Computed values

Within r2SCAN meta-GGA, Y4Ga3Sn (space group Pmm2, #25) is found to have a main component Vzz of the EFG tensor at Sn of -10.0 ×10²¹ V/m² and an EFG asymmetry parameter η at the Sn site of 0.18.